DFT results

When TlYTe$_2$ [R$\bar{3}$m, rhombohedral] (temperature: 600, bands: hse06, doping: 20) is calculated with Boltzmann transport at a constant relaxation time (r2SCAN's bands fitted to HSE06's, with spin-orbit coupling), the thermopower at 600 K for hole doping of 10²⁰ cm⁻³ within the constant scattering time approximation is 63 uV/K, the hole conductivity effective mass m*$_c$ (p = 10²⁰ cm⁻³, T = 600 K) is 0.28 m_e, the complexity factor (p-type, 10²⁰ carriers/cm³, 600 K) is 0.7, the p-type PF_max (600 K, τ = 10 fs) is 4.7 μW/(cm K²), the best-axis power factor S²σ at optimal hole doping at 600 K for a relaxation time of 10 fs is 5.7 μW/(cm K²) and the p-type PF_best/PF_worst at 600 K and the optimal doping for the best axis is 1.4. We ran Boltzmann transport at a constant relaxation time (r2SCAN's bands fitted to HSE06's, with spin-orbit coupling) on ordered BiI$_{0.5}$Cl$_{0.5}$ [C2/m, monoclinic] (temperature: 600, bands: hse06, doping: 20) and found that its thermopower at 600 K for hole doping of 10²⁰ cm⁻³ within the constant scattering time approximation is 112 uV/K, its hole conductivity effective mass m*$_c$ (p = 10²⁰ cm⁻³, T = 600 K) is 0.34 m_e, its complexity factor (p-type, 10²⁰ carriers/cm³, 600 K) is 1.7, its p-type PF_max (600 K, τ = 10 fs) is 10.8 μW/(cm K²), its best-axis power factor S²σ at optimal hole doping at 600 K for a relaxation time of 10 fs is 31.4 μW/(cm K²) and its p-type PF_best/PF_worst at 600 K and the optimal doping for the best axis is 48.2. We ran Boltzmann transport at a constant relaxation time (r2SCAN's bands fitted to HSE06's, with spin-orbit coupling) on PbTe [P63/mmc] (temperature: 600, bands: hse06, doping: 20) and found that its thermopower at 600 K for hole doping of 10²⁰ cm⁻³ within the constant scattering time approximation is 189 uV/K, its hole conductivity effective mass m*$_c$ (p = 10²⁰ cm⁻³, T = 600 K) is 0.49 m_e, its complexity factor (p-type, 10²⁰ carriers/cm³, 600 K) is 2.7, its p-type PF_max (600 K, τ = 10 fs) is 47.5 μW/(cm K²), its best-axis power factor S²σ at optimal hole doping at 600 K for a relaxation time of 10 fs is 120.3 μW/(cm K²) and its p-type PF_best/PF_worst at 600 K and the optimal doping for the best axis is 8.1. We ran Boltzmann transport at a constant relaxation time (r2SCAN's bands fitted to HSE06's, with spin-orbit coupling) on Li$_4$BaSb$_2$ [P6$_3$/mmc, hexagonal] (temperature: 600, bands: hse06, doping: 20) and found that its thermopower at 600 K for hole doping of 10²⁰ cm⁻³ within the constant scattering time approximation is 168 uV/K, its hole conductivity effective mass m*$_c$ (p = 10²⁰ cm⁻³, T = 600 K) is 0.70 m_e, its complexity factor (p-type, 10²⁰ carriers/cm³, 600 K) is 1.2, its p-type PF_max (600 K, τ = 10 fs) is 15.6 μW/(cm K²), its best-axis power factor S²σ at optimal hole doping at 600 K for a relaxation time of 10 fs is 17.6 μW/(cm K²) and its p-type PF_best/PF_worst at 600 K and the optimal doping for the best axis is 1.5.